Compound	Case	Theory	Remark	Stable charge across the gap of Si0.25Ge0.75 [e]
a regular Si-Si bond with added NH near the interface of SiO2 on relaxed Si0.25Ge0.75(001)	0.7 Å into the Si0.25Ge0.75 from interface 2	TASK	one site in one model; shallow levels aren't counted; a lower structure may be missing	0.00